First-principles data

| formula | symmetry | system | theory | calculated smallest direct gap [eV] |
|---|---|---|---|---|
| rhombohedral Al$_5$NPAs$_3$ | R3m | 6 GPa | HSE12s | 0.705 |